DFT results

When HfZrTaCu (I4/mmm, #139) is calculated with HISS (remark: doubtful: the cell and its end members may not have kept one structure), the energy of mixing from HfZr2Cu and HfTa2Cu in the P4/mmm structure is 16.92 meV/atom.